First-principles data

Within DFT (PBE), Ba2SnTiO6 (P4/mmm, no. 123) (+1.6% biaxial strain in the (001) plane) is found to have a strain perpendicular to the (001) plane of -1.063 %.
Within r2SCAN meta-GGA, Ta5Ge3 (I4/mcm, no. 140) (+1% biaxial strain in the (001) plane) is found to have a strain perpendicular to the (001) plane of -0.823 %.
Within r2SCAN meta-GGA, CoTiF6 (Fm-3m, no. 225) (-1.5% biaxial strain in the (001) plane) (remark: not the ground state; doubtful: the cells may be in different spin or electronic states, so their differences needn't come from the stated change) is found to have a strain perpendicular to the (001) plane of 1.523 %.
Within DFT (PBEsol), Mg2HgSeTe2 (I-4m2, no. 119) (+3.6% biaxial strain in the (001) plane) is found to have a strain perpendicular to the (001) plane of -6.184 %.
LiCuIn2Se4 (I-4, no. 82) (-1% biaxial strain in the (001) plane) was studied in DFT (PBEsol), where its strain perpendicular to the (001) plane equals 1.254 %.
Within DFT (PBE), SnS2 (I-42d) (-1.2% biaxial strain in the (001) plane) is found to have a strain perpendicular to the (001) plane of 1.289 %.
Within DFT (PBEsol), Li2CaGeO4 (I-42m) (-1% biaxial strain in the (001) plane) is found to have a strain perpendicular to the (001) plane of 1.674 %.
Mn3Co3Sn2 (P-4m2, no. 115) (-1.6% biaxial strain in the (001) plane) was studied in DFT (PBEsol), where its strain perpendicular to the (001) plane equals 1.803 %.
VNbCN (P4/mmm, no. 123) (-2.4% biaxial strain in the (001) plane) was studied in DFT (PBEsol), where its strain perpendicular to the (001) plane equals 0.953 %.
Within DFT (PBE), tetragonal hafnium oxide (+1% biaxial strain in the (001) plane) is found to have a strain perpendicular to the (001) plane of -0.375 %.
Within DFT (PBE), Z-phase NbCrN (+1.2% biaxial strain in the (001) plane) is found to have a strain perpendicular to the (001) plane of -0.657 %.
ordered Zr0.5Ti0.5O2 (I-4m2, no. 119) (+1.5% biaxial strain in the (001) plane) was studied in DFT (PBE), where its strain perpendicular to the (001) plane equals -1.876 %.